Calculated properties

DFT-PBEsol gives P1 Pt3 Y1 in I4mm an average DOS within approximately ±0.4 eV of the Fermi level of 0.396 states/eV per atom.
DFT-HSE06 predicts that Au10 Sr1 Zn2 in P-1 has an average DOS within approximately ±0.4 eV of the Fermi level of 0.247 states/eV per atom.
DFT-PBEsol gives Si substituting for Ga in La2Ga2Sn in P4/mbm (1 in 12) an average DOS within approximately ±0.4 eV of the Fermi level of 0.598 states/eV per atom.
MN15-L gives the Al_Pt defect (site 5 of 5) in Cu1 Pt14 Ta1 in P4/mmm (7.14% Al-doped) an average DOS within approximately ±0.4 eV of the Fermi level of 0.735 states/eV per atom.
DFT-PBEsol gives the neutral V_Ge defect in Ge1 Si2 Ti5 in Ama2 (supercell of 32 atoms) an average DOS within approximately ±0.4 eV of the Fermi level of 0.828 states/eV per atom.
DFT-HSE06 gives the Pd_Ru defect (site 7 of 9) in Ir7 Ru9 in P3m1 (3.7% Pd-doped) an average DOS within approximately ±0.4 eV of the Fermi level of 0.725 states/eV per atom.
DFT-HSE06 gives the Hg_Zn defect (site 1 of 3) in Ag3 Pd1 Sr2 Zn4 in P-4m2 (12.5% Hg-doped) an average DOS within approximately ±0.4 eV of the Fermi level of 0.387 states/eV per atom.
DFT-PBEsol predicts that the Al_Sn defect in Bi2 Hg1 Sn1 in Fm-3m (1/8 substitution) has an average DOS within approximately ±0.4 eV of the Fermi level of 0.605 states/eV per atom.
rev-vdW-DF2 predicts that the Bi_Ta defect (site 1 of 2) in 4Hc-TaSe2 (1/12 substitution) has an average DOS within approximately ±0.4 eV of the Fermi level of 0.639 states/eV per atom.
HISS gives the Al_B defect in B2 Fe1 W2 in P4/mbm (1/12 substitution) an average DOS within approximately ±0.4 eV of the Fermi level of 0.298 states/eV per atom, a degree of spin polarisation around E_F of 19.86 %, a net spin magnetization integrated over the cell of 16.72 μB and a maximum local spin moment of 2.811 μB.
DFT (LDA) gives Mg substituting for Ni in gamma′-Ni3Al in Pm-3m (1 in 24) an average DOS within approximately ±0.4 eV of the Fermi level of 1.025 states/eV per atom, a net spin magnetization integrated over the cell of 0.020 μB and a maximum local spin moment of 0.001 μB.
r2SCAN+rVV10 predicts that the neutral N_i defect in Cr2 Ta1 W1 in P4/mmm (supercell of 32 atoms) has an average DOS within approximately ±0.4 eV of the Fermi level of 0.596 states/eV per atom.